DFT results

Compound, Space group, Functional, Remark, Result
Sc₂AgGa₂, P4/mbm, r2SCAN, -, colour CIELAB (L*) 76; colour CIELAB (a*) -4; colour CIELAB (b*) 3; colour CIELAB (C*) 5
InMoO₄F, C2/m, r2SCAN+SOC, -, valence spin splitting 0.00 meV; valence spin splitting coefficient α 0.00 eV Å; conduction spin splitting 0.00 meV; conduction spin splitting coefficient α 0.00 eV Å
Zr2CuAu3Al2, P3m1, r2SCAN, "metallic, and in good metals electrons carry most of the heat", bulk over shear modulus 2.53; longitudinal sound speed 4.62 km/s; transverse sound speed 2.35 km/s; mean sound speed 2.64 km/s; Debye temperature 301 K; minimum lattice thermal conductivity 0.76 W/(m K)
PaGeO4Br, C2/m, r2SCAN, -, field gradient Vzz (Pa) -24.1 ×10²¹ V/m²; field gradient's asymmetry (Pa) 0.31; field gradient Vzz (Ge) 5.64 ×10²¹ V/m²; field gradient's asymmetry (Ge) 0.06; quadrupole coupling size (Ge) 26.7 MHz; highest NQR line (Ge) 4.45 MHz
LiTl2Pu3O12, R-3m, r2SCAN, -, volume 16.5 Å³/atom
KAc(SeO₃)₂, R-3, r2SCAN, -, calculated least direct gap with spin-orbit coupling 5.07 eV
CaRu₂GeC, Cmcm, r2SCAN, -, interband ε2 (3 eV) 13; interband ε2 (5 eV) 7.0
FeCl₆, P-1, r2SCAN+U+rVV10, -, nearest neighbours (Cl–Cl) 2.08 Å; nearest neighbours (Fe–Cl) 2.33 Å